Calculated properties

r2SCAN ΔSCF on r2SCAN+rVV10 geometries gives a surface W atom (bonded to 10 W, and to O of the adsorbate; 0.1 Å above the adsorbate-free surface's top heavy atom; one of 2 alike) beside intact adsorbed acetylacetone (enol) on pristine W(110) (coverage 0.88 per nm²) (remark: its lab check passed, but had no case like this) a core-level W 4f7/2 binding energy (from the Fermi level, calibrated to one measured line) of 31.41 eV, a core-level W 4f7/2 binding-energy shift (relative to the substrate's own line) of 0.02 eV, an initial-state part of the W 4f7/2 shift (relative to the substrate's own line) of 0.19 eV and a final-state (screening) part of the W 4f7/2 shift (relative to the substrate's own line) of -0.17 eV.